Compound & Space group & Case & Functional & Result & measured \\
\hline
1T-NbS2 & P-3m1 & - & r²SCAN+rVV10 & near-Fermi-level density of states (DOS, window half-width ≈ 0.2 eV) 0.615 states/eV per atom; mean Fermi velocity ⟨v$_{F}$⟩ 4.382 10⁵ m/s & - \\
TaVRu$_{2}$ & #123 & (001)-plane biaxial strain: -1.5% & WC & near-Fermi-level density of states (DOS, window half-width ≈ 0.2 eV) 0.867 states/eV per atom; mean Fermi velocity ⟨v$_{F}$⟩ 3.870 10⁵ m/s & - \\
W3Ta4 & R3m & - & r²SCAN+rVV10 & near-Fermi-level density of states (DOS, window half-width ≈ 0.2 eV) 0.847 states/eV per atom & - \\
ThCr2Si2-type SrPd$_{2}$Sb$_{2}$ & - & - & DFT-PBE & near-Fermi-level density of states (DOS, window half-width ≈ 0.2 eV) 0.373 states/eV per atom & - \\
B2 TiCo & - & - & DFT (LDA) & near-Fermi-level density of states (DOS, window half-width ≈ 0.2 eV) 1.325 states/eV per atom; mean Fermi velocity ⟨v$_{F}$⟩ 3.258 10⁵ m/s; maximum local spin moment 0.000 μ_B & - \\
Ti & Fm-3m & at 2 GPa & AM05 & near-Fermi-level density of states (DOS, window half-width ≈ 0.2 eV) 1.689 states/eV per atom; mean Fermi velocity ⟨v$_{F}$⟩ 3.440 10⁵ m/s & - \\
Ti$_{2}$TaWN$_{4}$ & #156 & (0001)-plane biaxial strain: +1.5% & SCAN & near-Fermi-level density of states (DOS, window half-width ≈ 0.2 eV) 0.404 states/eV per atom & - \\
Ta$_{3}$Si$_{5}$ & #123 & - & PW91 & near-Fermi-level density of states (DOS, window half-width ≈ 0.2 eV) 0.782 states/eV per atom & - \\
NiCuAl & #8 & [001] axis strained uniaxially by +2.4% & DFT-r2SCAN & near-Fermi-level density of states (DOS, window half-width ≈ 0.2 eV) 0.486 states/eV per atom & - \\
YCo$_{5}$ & #191 & [0001] axis strained uniaxially by -1.5% & DFT-PBEsol & near-Fermi-level density of states (DOS, window half-width ≈ 0.2 eV) 1.602 states/eV per atom; spin polarization P close to the Fermi level -74.80 %; maximum local spin moment 1.460 μ_B; strain energy 2.207 meV/atom; uniaxial stress (tension positive) -3.320 GPa & unstrained YCo5 (CaCu5 type, P6/mmm): ordered moment = 1.72 μB (for Co, 3g site, neutron diffraction) \\
SnGe$_{3}$ & #160 & [11-20] axis strained uniaxially by -1.5% & PBE+D3 & near-Fermi-level density of states (DOS, window half-width ≈ 0.2 eV) 0.058 states/eV per atom & - \\
WPBr & #187 & - & PBE+D3(BJ) & near-Fermi-level density of states (DOS, window half-width ≈ 0.2 eV) 0.825 states/eV per atom & - \\
SiC & #25 & (010)-plane biaxial strain: +1.2% & GFN1-xTB (tight binding) & near-Fermi-level density of states (DOS, window half-width ≈ 0.2 eV) 0.210 states/eV per atom; strain energy 3.227 meV/atom; mean in-plane stress σ$_{∥}$ (positive = tensile) 3.704 GPa & - \\
AgZn & #123 & [110]–[001] shear strain: +3% & DFT-PBE & near-Fermi-level density of states (DOS, window half-width ≈ 0.2 eV) 0.253 states/eV per atom; mean Fermi velocity ⟨v$_{F}$⟩ 14.10 10⁵ m/s; strain energy 2.431 meV/atom; τ$_{shear}$ 1.567 GPa & - \\
HfTiSiGe & #6 & - & DFT-r2SCAN & near-Fermi-level density of states (DOS, window half-width ≈ 0.2 eV) 0.328 states/eV per atom & - \\
CsCl-type RhIn & #221 & - & LDA (VWN) & near-Fermi-level density of states (DOS, window half-width ≈ 0.2 eV) 0.606 states/eV per atom; mean Fermi velocity ⟨v$_{F}$⟩ 3.888 10⁵ m/s; ħω_p (directional average) 4.804 eV; bulk resistivity × MFP, directional mean 12.10 10⁻¹⁶ Ω m² & - \\